First-principles data

compound & symmetry & system & functional & result \\
\hline
FeLiPt$_{2}$ & P4/mmm, No. 123 & double counting: fixed, kelvin: 600 & PBEsol+DMFT at 600 K with a fixed double counting & magnetic-ion character at the poorer band edge in DMFT, set to 0 if gapless or if a wide band determines the gap 0.0 % \\
MnSe$_{2}$Zn & P-4m2, No. 115 & start: HSE06 & spin-polarised G0W0 from HSE06 & HSE06+G0W0 offset of the lowest empty d level above the conduction band minimum 0.56 eV \\
F$_{9}$Fr$_{5}$Pb$_{2}$ & I4/mmm, No. 139 & - & r2SCAN meta-GGA & ρ$_{calc}$ 6.70 g/cc; formation energy with respect to competing phases 11 meV/atom \\
CoO (cobalt(II) oxide) & P6$_{3}$/mmc, No. 194 & u: 7.2, double counting: following, kelvin: 600 & PBEsol+DMFT at 600 K with U = 7.2 eV, paramagnetic & calculated paramagnetic-phase band gap from dynamical mean-field theory 3.5 eV; largest PM-state long-lived site magnetic moment along one axis calculated with DMFT 2.9 μ_B; largest instantaneous local magnetic moment along one axis from DMFT 2.89 μ_B \\